Calculated properties

LaPO4 [Cmcm], at T = 600 K; r²SCAN; ω at 50% κph accumulation (100 nm grains) 76 cm⁻¹; ω at 90% κph accumulation (100 nm grains) 282 cm⁻¹
Ba2CaPd3O6 [Fmmm]; r²SCAN; highest lattice vibrational frequency 594 cm⁻¹; highest long-wavelength LO phonon frequency ωLO 591 cm⁻¹; average phonon frequency 284 cm⁻¹; Debye temperature from the first moment of the phonon density of states 545 K; widest gap in the phonon density of states 19 cm⁻¹; vibrational zero-point energy 52.8 meV per atom
BaS3 [Aea2]; r2SCAN+rVV10; specific heat cv at 298 K 0.389 kJ/(kg K)
Bi2GeSe4 [R-3m]; r2SCAN and r2SCAN+rVV10; electronic part of the relative permittivity (εel) 19.0; refr. index 4.36; birefringence δ 0.925; normal-incidence reflectance below the band gap 0.393; electronic polarizability 38.7 Å³ per formula unit; maximum polar-mode LO frequency ωLO 186 cm⁻¹